Formula, Symmetry, Functional, Spin splitting ΔEVB [meV], Linear spin-splitting coefficient for holes [eV Å], SOC-induced conduction-band spin splitting [meV], Conduction-band spin-splitting coefficient α [eV Å]
Sn2SrS3, P21/c, r2SCAN+SOC, 0.00, 0.00, 0.00, 0.00